DFT results

[r2SCAN] zinc phosphide (Zn₃P₂) in #206: total magnetic moment per atom = 0.0 μB per atom
[r2SCAN] BeAg₂GeTe₄ in #82: total magnetic moment per atom = 0.0 μB per atom
[r2SCAN+rVV10] BaTeF₆ in #14: total magnetic moment per atom = 0.0 μB per atom
[HSE06] Rb₂Zn₅Sb₄ (rubidium zinc antimonide) in #63: calculated energy gap = 0.1 eV
[r2SCAN] NiAs-type manganese(II) selenide in #194: formation energy = -0.9 eV atom⁻¹ [experimental value: MnSe (α, Fm-3m): formation enthalpy -177.9 kJ/mol (298 K)]
[r2SCAN+rVV10] MgGe₂F₆ in #31: density ρ = 3.71 g/cm^3, E_hull (compound itself excluded from the hull) = 67 meV atom⁻¹, energy of cohesion = 4.45 eV atom⁻¹
[r2SCAN] Al₃Ti₄N₇ (aluminum titanium nitride) in #156: shear modulus of elasticity = 146 GPa, Young's modulus (Y) = 364 GPa
[r2SCAN] Ti₃Re₂FeO (titanium rhenium iron oxide) in #227 (remark: the magnetic order is undecided): maximum atomic magnetic moment μ_max = 2.53 μ_B, magnetisation μ0M = 0.00 T, absolute spin polarisation at the Fermi level = 0.00 %, energy of the lowest non-ferromagnetic order relative to the ferromagnetic state = -43 meV per magnetic atom